{"compound": "HfN₂TiW₄", "space_group": "P2₁/m", "system": "superlattice with 2/2 periodicity", "method": "r²SCAN", "mean interatomic distance between hafnium and its 5 nearest neighbouring atoms [angstrom]": 2.251, "mean interatomic distance between titanium and its 5 nearest neighbouring atoms [angstrom]": 2.195}